Compound & Symmetry & System & Functional & Result \\
\hline
Pd₂GeIn & C222 & - & r2SCAN & density of states within about 0.2 eV of the Fermi level 0.468 states/eV per atom; mean Fermi velocity 6.036 10⁵ m/s \\
MgCdW₂O₈ & P2 & - & SevenNet-0 (machine-learned potential) & volume 12 Å³/atom \\
CdZrO₃ & R3c & +3% uniaxial strain along [1-100] & PBEsol & lattice constant a 5.658 Å; lattice constant c 14.33 Å; density 6.447 g/cm³; mean distance to the nearest neighbour 2.090 Å; shortest distance from Cd to its first shell of neighbours 2.218 Å; longest distance from Cd to its first shell of neighbours 2.543 Å \\
V₂AgO₄ & Pmma & - & PBE+U & largest spin moment on one atom 1.860 μB \\
ordered Ta₀.₅Nb₀.₅O₂ & Cmmm & - & PBEsol & energy of formation -2.6 eV/atom \\
Ge3Si & R3m & - & Tersoff (force field) & volume 22 Å³/atom \\
BiSb₃Te₆ & - & sheet, +1% biaxial strain in its plane & HSE06@PBE & electron affinity 4.2 eV \\
1T-HfS₂ & P3̄m1 & +2.4% biaxial strain in the (0001) plane & LDA & volume 22 Å³/atom \\